At the DFT-r2SCAN level, an O atom (bonded to 1 In and 2 Ga; 3.78 Å from the defect) at an O vacancy (charge +2; the missing O was bonded to 1 Ga and 2 Zn; nearest metals Zn at 2.2 Å, Zn at 2.4 Å, Ga at 2.5 Å, Ga at 2.7 Å and Ga at 2.7 Å) in melt-quenched amorphous InGaZnO4 (quench rate 270 K/ps) (remark: such values missed their lab check; a learned potential made the glass; includes a lasting rearrangement of the glass) shows a quadrupole coupling C_Q of ¹⁷O of 4.69 MHz and a field-gradient asymmetry η of 0.77.